First-principles data

formula	space group	system	functional	result
InGaSe2	Cm	-	HSEsol	calculated lowest direct bandgap 1.770 eV
Hf3S2SeTe3	R3	-	HISS	calculated lowest direct bandgap 1.543 eV
RbCl₃	R-3m	-	DD-r²SCANH	calculated lowest direct bandgap 6.473 eV
Sc2CdSe4	Fd-3m	-	DSH	calculated lowest direct bandgap 1.797 eV
BaAuO4	P-1	on the lattice of BaCuO4	DD-r²SCANH	calculated lowest direct bandgap 2.595 eV
ordered CdSe₀.₁₂₅Te₀.₈₇₅	P-42m	-	HISS	calculated lowest direct bandgap 1.900 eV
GaAlBP₃	P3m1	at a pressure of 16 GPa	rSCAN	calculated lowest direct bandgap 1.650 eV
KRhO2	Fd-3m	-	DD-r²SCANH	calculated lowest direct bandgap 3.088 eV
AlB₂N₃	Imm2	-	r²SCAN0	calculated lowest direct bandgap 5.880 eV
Sr₄Sb₂O	I4mm	biaxially strained by +1.2% in the (001) plane	r²SCAN+D3(BJ)-ATM	calculated lowest direct bandgap 1.506 eV
spinel ZnGa₂O₄	Fd-3m	ε_[111] = -1.5%, uniaxial	DFT-HSE06	calculated lowest direct bandgap 4.573 eV
LiLa₂NbO₆	P2₁/c	under +3% shear between [001] and [010]	DFT-HSE06	calculated lowest direct bandgap 5.196 eV; strain energy per atom 2.453 meV/atom; shear stress τ 2.032 GPa